reaction Ir(cod)(Cp)* → Ir(cyclo[CCH2CH2CHCHCH2CH2CH])(Cp)* + H* on Ir(111) precovered with 7.4 O per nm², 1.61 nm² cell, cod: 1,5-cyclooctadiene by rev-vdW-DF2 (remark: the barrier may be too high, as the path starts above the reactants' lowest state) => C-H distance in the transition state (breaking bond) 1.77 Å, magnitude of the transition state's imaginary frequency (rigid slab) 775 cm-1, net Bader charge on the adsorbate in the transition state 0.38 e, zero-point correction to the forward barrier -0.22 eV
the reaction Ti(N(CH3)2)2Cl2* → Ti(CH3NCH2)(N(CH3)2)Cl2* + H* on Al-terminated Al3Ti(110) precovered with 17.1 Al per nm², 1.4 nm² cell by rev-vdW-DF2 => C-H distance in the transition state (breaking bond) 1.59 Å, magnitude of the transition state's imaginary frequency (rigid slab) 944 cm-1, net Bader charge on the adsorbate in the transition state -1.15 e, zero-point correction to the forward barrier -0.18 eV
CHN(CH)CH$_2$CHN(ads) → CHN(CH)CHCHN(ads) + H(ads) on CoSi$_2$(110) with mixed Co/Si termination by rev-vdW-DF2 => C-H distance in the transition state (breaking bond) 1.38 Å, magnitude of the transition state's imaginary frequency (rigid slab) 768 cm-1, net Bader charge on the adsorbate in the transition state -2.64 e, zero-point correction to the forward barrier -0.17 eV
dissociation of adsorbed CH$_2$CC into CHCC* and H* on Al-terminated NiAl(100) by rev-vdW-DF2 => C-H distance in the transition state (breaking bond) 1.65 Å, magnitude of the transition state's imaginary frequency (rigid slab) 1038 cm-1, net Bader charge on the adsorbate in the transition state -2.34 e, zero-point correction to the forward barrier -0.19 eV